PET-OMat-S (machine-learned potential) run on trigonal Cu2ScBaGe2 (space group P-3m1, trigonal) finished: K0 = 66 GPa